Simulation summary

compound & case & functional & remark & shortest bond length Ir-Ir [Å] & longest bond length Ir-Ir [Å] & bond length Ir-Cl (to the adsorbate) [Å] \\
\hline
Ir(111), with a quarter layer of O in fcc hollows (2×2) & surface Ir atom (bonded to 9 Ir, and to Cl of the adsorbate; 1.2 Å below the adsorbate-free surface's top heavy atom) beside reacted HCl (split into Cl (on Ir) and H (on Ir)), coverage 0.98 per nm² & r2SCAN+rVV10 & other products may be lower & 2.71 & 2.74 & 2.29 \\